Calculated properties

hybrid DFT (HSE06) run on orthorhombic W₂Pt₃Pd (space group #25), neutral Oᵢ defect, 36-atom cell finished: average DOS within approximately ±0.4 eV of the Fermi level = 0.406 states/eV per atom
TASK run on rhombohedral Te₃As₄ (space group #166), neutral v_Te defect (6-fold site), 49-atom cell finished: average DOS within approximately ±0.4 eV of the Fermi level = 0.327 states/eV per atom
MACE-MPA-0 (machine-learned potential) run on tetragonal Ca₂Pt₃InGa₄ (space group #115), neutral Pt_Ga defect (site 1 of 3), 30-atom cell, from the pure elements finished: formation energy E_f = 0.58 eV
optB88-vdW run on hexagonal NaBC (space group #194), (11-20) face, 4.2 Å film finished: ionization potential (IP) = 3.06 eV
DFT (PBEsol) run on CeNiGa6 (space group P4/mmm), neutral Ni-on-Ga antisite (next to 5 Ga), 32-atom cell, from the pure elements finished: formation energy E_f = -0.76 eV
hybrid DFT (HSE06) run on monoclinic In₃Ga₂P₄As (space group #8), neutral v_P defect (site 2 of 4), 30-atom cell, from the pure elements (remark: doubtful: it includes the strain energy of another functional's geometry) finished: formation energy E_f = 3.34 eV
DFT (r2SCAN) run on cubic CdO (space group #225), N_O defect, 1 in 16 finished: ΔE_sub = 4.85 eV
hybrid DFT (HSE06) run on rhombohedral PdAuBi₆ (space group #148), (11-20) face, 3.5 Å film (remark: doubtful: it includes the strain energy of another functional's geometry) finished: γ_surf = 0.42 J/m^2